First-principles data

PET-MAD predicts that the (111) surface of SrPt2 [Fd-3m] has a non-dissociative H<sub>2</sub> adsorption energy for structures optimised and evaluated with a machine-learning interatomic potential of -0.14 eV.
HSE predicts that CsTmW<sub>2</sub>O<sub>8</sub> [P-3m1, No. 164] has a density of 5.07 g/cm3 and an energy above the lowest-energy combination of other phases of -26 meV per atom.
r2SCAN+rVV10 gives the (100) surface plane of CePdBi [F-43m, No. 216] an ionization potential (IP) of 3.57 eV.
r2SCAN+rVV10 predicts that Ta4Fe3 [P6/mmm] has a calculated bandgap energy of 0.00 eV.